First-principles data

Q: What does SevenNet-l3i5 (machine-learned potential) give for SrCaTiRuO6 [Pmmm] (remark: doubtful: the cell and its end members may not have kept one structure)?
A: The excess enthalpy over a mechanical mixture of P4/mmm Sr2TiRuO6 and P4/mmm Ca2TiRuO6 is 0.202 meV/atom.